| compound | symmetry | case | theory | remark | Seebeck coefficient at 900 K (doping 1e+18 per cm³) [μV/K] | Seebeck coefficient at 900 K (doping 1e+19 per cm³) [μV/K] | Seebeck coefficient at 900 K (doping 1e+20 per cm³) [μV/K] |
|---|---|---|---|---|---|---|---|
| silver gallium telluride | P-4m2, tetragonal | conduction-band electrons | r²SCAN + spin-orbit coupling | The undoped crystal's own electrons and holes change the coefficient by 10 μV/K or more up to 10¹⁸ per cm³ at 300 K, up to 10¹⁹ at 600 K and up to 10¹⁹ at 900 K, and the second set's often at heavier doping and lower temperature too. Those values hang on the gap, and on giving electrons and holes the same relaxation time. r2SCAN usually makes a gap too narrow. HSE06 gives these bands a gap of 0.31 eV | -91 | -119 | -142 |